Calculated properties

Calculations on Sn solute atom at an Ag lattice site, coherent TB on (111), in silver (Ag) (space group Fm-3m) with r²SCAN (VASP) (remark: this method missed its lab check) yield a change in fault energy per 1% of sites, estimated for a dilute random solid solution of -0.9 mJ/m².